First-principles data

tetragonal CuMnScSi₂ (#119) was studied in r²SCAN, where its cell volume per atom equals 15.1 Å³ per atom.